Within r2SCAN, a bismuth atom occupying a tantalum lattice site in anosovite-type Ta<sub>3</sub>N<sub>5</sub> (at the 4c position, 6 × N at ⟨d⟩ = 2.08 Å) is found to have a shortest Bi–N separation, defect charge +4 of 2.14 angstrom, an off-center distance of the Bi dopant, charge state +4 of 0.82 angstrom, a shortest Bi–N separation, defect charge 0 of 2.10 angstrom and an off-center distance of the Bi dopant, charge state 0 of 0.08 angstrom.